DFT-LDA predicts that a Si-for-As substitution (site 3 of 4) in Al₆PAs₄Sb (P3m1) (1 in every 16 substituted) (remark: doubtful: it includes the strain energy of another functional's geometry) has an energy of substitution of 1.87 eV. PET-OMat-S (machine-learned potential) gives Ba substituting for Sr in SrAl4 (I4/mmm) (1 in 5) an energy of substitution of 0.01 eV. DFT-LDA gives Al substituting for Ge in GeSb2Se2Te2 (R3m) (1 in 4) (remark: doubtful: it includes the strain energy of another functional's geometry) an energy of substitution of -0.37 eV. MACE-MPA-0 (machine-learned potential) gives Sb substituting for Sn in α-PbO2-type SnO2 (Pbcn) (1 in 8) an energy of substitution of 0.95 eV. GGA-PBEsol gives a Zn-for-Pd substitution (9-fold site) in Y-Pd-Al compound YPdAl (P31m) (1 in every 9 substituted) an energy of substitution of 1.11 eV. GGA-PBEsol gives a Bi-for-Sn substitution (site 2 of 2) in Pd-Au-Sn compound PdAuSn₈ (C2) (1 in every 24 substituted) an energy of substitution of 0.23 eV. GGA-PBE predicts that a Sn-for-Al substitution in aluminum gallium oxide (AlGa₃O₆) (R3) (1 in every 4 substituted) (remark: doubtful: it includes the strain energy of another functional's geometry) has an energy of substitution of 5.28 eV. r2SCAN meta-GGA gives a C-for-P substitution (next to 4 Ga) in gallium aluminum phosphide (Ga₅AlP₆) (C222) (1 in every 12 substituted) an energy of substitution of 3.01 eV.